BaAu9Bi2 in R-3m by DFT-r2SCAN -> nearest neighbours (Au–Au) 2.84 Å, nearest neighbours (Au–Bi) 3.22 Å, nearest neighbours (Ba–Au) 3.31 Å
Cs3ZnF5 in I4/mcm by DFT-r2SCAN -> nearest neighbours (Zn–F) 1.89 Å, nearest neighbours (Cs–F) 2.93 Å